Simulation summary

ordered Ta0.5Nb0.5C [P4/mmm], neutral Ta_{Nb} center, 32-atom cell
functional: PBEsol
mean outward shift of the defect site's first shell of neighbours: -0.013 Å
largest shift of a host atom: 0.013 Å